Simulation summary

## ordered LuI0.5Br2.5 (F222, no. 22)
DD-r²SCANH with spin-orbit coupling results
computed energy gap: 6.45 eV

## Bi2CoPdO5 (P2/m), gap: HSE06, wavelength: 365, period: 100, width: 30, height: 150
Meep, on r²SCAN+U with the gap of HSE06 results
extinction ratio of the wire grid at 365 nm: 7.5 dB
WGP transmittance at 365 nm: 84 %

## ordered Ga0.5Al0.5P (P3m1, no. 156), temperature: 300, grain: 20
Boltzmann equation in r²SCAN results
mean κ_lat at T = 300 K obtained by solving the phonon Boltzmann equation with r2SCAN force constants: 55.48 W/m·K
smallest principal value of the lattice thermal conductivity tensor at 300 K from the Boltzmann transport equation with r²SCAN: 44.61 W/m·K
anisotropy factor κ_lat(max)/κ_lat(min) at T = 300 K from the BTE with the r2SCAN meta-GGA: 1.37
r2SCAN BTE mode-averaged phonon linewidth normalized by frequency at 300 K: 0.50 %
fraction of the phonon thermal conductivity carried by interband tunneling at 300 K (r2SCAN BTE): 0.07 %
r2SCAN orientationally averaged lattice thermal conductivity κ_lat for 20 nm grains at 300 K: 7.5 W/m·K

## B2P2O7F2 (P-3, no. 147)
DFT-r2SCAN results
ΔEf: -2.54 eV atom⁻¹

## AlZnCaSbO6 (P42/n, no. 86)
DFT-r2SCAN results
V/N: 10.4 A^3/atom

## CuRh3Y2 (R-3m, no. 166)
MS2 results
V/N: 17.1 A^3/atom

## In4AuLa (Cmcm, no. 63)
DFT-r2SCAN results
V/N: 25.1 A^3/atom

## AlRbTe2 (I4/mcm, no. 140)
r²SCAN+rVV10 results
shear modulus μ: 15 GPa
modulus of elasticity in tension: 36 GPa